Calculated properties

Formula, Space group, Case, Theory, Remark, Substitution energy [eV]
SnGe2SiO8, C2, "Sb substituting for Ge, 1 in 4", PBE, doubtful: it includes the strain energy of another functional's geometry, 2.67